First-principles data

Calculations on Rh3Ni (space group R-3m) with PBEsol yield a net spin moment of 0.17 μB/atom.
Calculations on SrHfP2O8 (space group P-3) with PBEsol yield an imaginary refractive index (193 nm) of 0.559.